| crystal | case | theory | remark | Zn 2p3/2 relative binding energy (substrate line set to zero) [eV] | Zn 2p3/2 initial-state shift vs. the substrate line [eV] | final-state contribution to the Zn 2p3/2 core-level shift relative to the substrate peak [eV] |
|---|---|---|---|---|---|---|
| hydroxylated wurtzite ZnO(10-10) slab with surface densities of 3.0 terminal OH, 3.0 bridging OH and 3.0 H2O per nm² | surface Zn atom (bonded to 3 O, and to Cl of the adsorbate; 1.6 Å below the adsorbate-free surface's top heavy atom) beside reacted SiMe3Cl (split into C3H10OSi (with OH from the slab, with no bond to the surface) and Cl (on Zn)), surface coverage 0.75 nm⁻² | r2SCAN ΔSCF on r2SCAN+rVV10 geometries | its lab check passed, but had no case like this; other products may be lower | 0.60 | 0.46 | 0.14 |